First-principles data

| formula | symmetry | case | method | result |
|---|---|---|---|---|
| Ba3Cu6SiGe2 | C2/m | +0.75% biaxial strain in the (001) plane | SevenNet-0 (machine-learned potential) | elastic strain energy 0.933 meV atom⁻¹; average in-plane stress (tensile positive) 0.886 GPa |
| Br5ClCrCs2 | I4mm, No. 107 | ferromagnetic (101) planes stacked antiferromagnetically | HSE06 | theoretical energy gap 0.00 eV |